First-principles data

sinoite (disilicon dinitride oxide), (110) slab, 4.7-Å-thick slab; PBE+D4 (remark: doubtful: it includes the strain energy of another functional's geometry); surface energy γ: 2.0 J/m^2
CrCTe(100) surface in Pmn21, no. 31, 6.8-Å-thick slab; GGA-PBE; surface energy γ: 0.4 J/m^2
Se8Cl in P1, no. 1, closely spaced impurity pair; GGA-PBE; minimum distance between the two chlorine atoms: 3.586 angstrom
W5Mo in Cmmm, no. 65; GGA-PBEsol; DOS near EF (about ±0.2 eV): 0.503 states/eV per atom